First-principles data

compound, space group, system, method, remark, result
single gas-phase pair of neutral Pd and Hf atoms, -, "most stable electronic state found, E = 0 for the dissociated atoms", scalar-relativistic ωB97M-V, not checked against measurements, interaction energy (0.35 Å apart) 10949.6 eV; interaction energy (0.4 Å apart) 7480.3 eV; interaction energy (0.45 Å apart) 5189.1 eV; interaction energy (0.5 Å apart) 3643.5 eV; interaction energy (0.6 Å apart) 1938.3 eV; interaction energy (0.7 Å apart) 1100.6 eV
elementary step *CH3CH2CH2 → *CH3CH2CH + *H on the Ni/Si-terminated (010) facet of NiSi in the cell setting with b < a < c, -, -, harmonic transition-state theory on r2SCAN+rVV10//rev-vdW-DF2, the same calculation in rev-vdW-DF2 missed its lab check on barriers, "log10 of the forward rate constant in s⁻¹ (200 °C) 0.2; log10 of the forward rate constant in s⁻¹ (300 °C) 2.5; log10 of the forward rate constant in s⁻¹ (400 °C) 4.1; log10 of the backward rate constant in s⁻¹ (300 °C, per site at unit coverages) 0.2"
reaction SiCH3* + H* → CH4* + Si* on Si-terminated tetragonal MoSi2(112) precovered with 14.5 O per nm², -, supercell area of 1.24 nm², RPBE//rev-vdW-DF2, "not checked against measurements; the surface itself rearranges; the layer rearranges into a higher form than its reference, and a lower one may exist; the layer has a lower arrangement that the search missed; may include a further rebuilding of the surface; the products may have a lower form, or attract", reaction energy (each species adsorbed separately) 0.62 eV
amorphous indium gallium zinc oxide with an atomic ratio of In:Ga:Zn = 1:1:2, -, "O atom (bonded to 1 In and 3 Zn; to 2 In and 2 Zn without the defect; 3.83 Å from the defect) at an O vacancy holding two H (charge 0; as two H on metals; the missing O was bonded to 1 In and 3 Zn; nearest metals Zn at 1.8 Å, In at 2.1 Å, Zn at 2.1 Å, Zn at 2.6 Å and Zn at 3.5 Å)", r2SCAN, not checked against measurements; a learned potential made the glass; with the core hole its sign may differ, initial-state O 1s binding-energy shift (relative to its element's mean in the defect-free film) -0.16 eV; initial-state O 1s binding-energy shift (relative to the same atom without the defect) 0.16 eV
amorphous In-Ga-O with In:Ga = 1:2, -, "O atom (bonded to 1 In and 2 Ga; 3.76 Å from the defect) at an O vacancy holding two H (charge +2; as one H on metal and a hydroxyl; the missing O was bonded to 4 Ga; nearest metals Ga at 1.8 Å, Ga at 2.0 Å, Ga at 2.2 Å, Ga at 2.2 Å and Ga at 3.3 Å)", r2SCAN, "not checked against measurements; a learned potential made the glass; without the cell's charged background, about 0.2 eV higher per unit of positive charge; with the core hole its sign may differ", initial-state O 1s binding-energy shift (relative to its element's mean in the defect-free film) 0.41 eV; initial-state O 1s binding-energy shift (relative to the same atom without the defect) 0.57 eV
GaAl7N8, Cm, "C on Ga's site, an ordered alloy", HSE06, a charge may not be stable; this method missed its lab check on levels, zero phonon line (hole capture at charge 0) 3.87 eV; relaxation energy (hole capture at charge 0) 1.46 eV; mean phonon energy (hole capture at charge 0) 74 meV; lower bound on the Huang Rhys factor (hole capture at charge 0) 19.7; classical barrier to nonradiative capture (hole capture at charge 0) 0.99 eV; emission peak if radiative (hole capture at charge 0) 2.41 eV
splitting of HfCl3(OH)⁺ in vacuum into neutral HfCl3 and the OH cation, -, -, ωB97M-V//ωB97X-D3(BJ), not checked against measurements, dissociation energy at 0 K 7.70 eV
Mo(NH2)⁺ + O + 2e⁻ channel in electron ionization of gaseous MoO(NH2), -, -, ωB97M-V//ωB97X-D3(BJ), not checked against measurements, thermochemical threshold energy at 0 K 13.17 eV
a-Si3N4 with an areal density of 4.3 per nm² for NH2 and 4.3 per nm² for NH, -, "reaction [C5H7O2]* + Ru(chd)(CO)3 → [C5H7O2]Ru(chd)(CO)2* + CO (Ru(chd)(CO)3 = tricarbonyl(1,3-cyclohexadiene)ruthenium) at a full inhibitor layer of acetylacetone (enol) (bound by Hacac + NH2* → C5H7O2* + NH3; 3.4 per nm²), less one molecule per cell,, 1.16 nm² slab cell, gas phase at 10 Pa", transition-state theory on optB88-vdW//r2SCAN+rVV10, "not checked against measurements; a lower path may exist; from a constrained structure, not a true saddle; its edge-sharing tetrahedra may be unusually reactive; one patch of a glass that a learned potential made; the separated products may be too high; the slab has a lower form; with estimated vibrations", "log10 of the net rate per site in s⁻¹, ignoring competing reactions (150 °C) -11.8; log10 of the net rate per site in s⁻¹, ignoring competing reactions (250 °C) -9.7; log10 of the net rate per site in s⁻¹, ignoring competing reactions (350 °C) -8.3"
SiGe (F-43m) with In replacing 3.12% of the Ge atoms (7.3×10²⁰ cm⁻³), -, "ordered alloy, periodically repeated neutral dopants, lattice constants fixed at the undoped r2SCAN values, no SOC", r2SCAN, the same calculation in HSE06 missed its lab check, calculated change in the band gap on doping (between the host-like band edges) -0.104 eV
gas-phase reaction e + AsOCl2 → AsCl2 + O⁺ + 2e, -, -, B2GP-PLYP-D3(BJ)//ωB97X-D3(BJ), not checked against measurements, thermochemical threshold energy at 0 K 16.78 eV
baddeleyite-type HfO2, -, "W at an interstitial site (W_i), charge +1, spin 1/2, about C1 symmetry, nucleus: O with 1 W at 2.10 Å and 3 Hf at 2.10 to 2.19 Å, 2.1 Å from the atom with the most spin, mean of 2 alike", DD-PBE0 on HSE06 geometries, -, isotropic ¹⁷O hyperfine coupling a -0.48 MHz; axial ¹⁷O hyperfine coupling b (A∥ = a + 2b) -3.36 MHz; quadrupole coupling eQVzz/h of ¹⁷O -2.61 MHz; net spin on the atom (in its Voronoi cell) 0.028 electrons